Computed values

formula & space group & functional & result \\
\hline
Y2AgHgGa4Al2 & C222 & HSE12 & mean atomic volume 19 Å³/atom \\
CaIrB & P-6m2 & r2SCAN meta-GGA & ρλ along the c-axis 33.97 10⁻¹⁶ Ω m² \\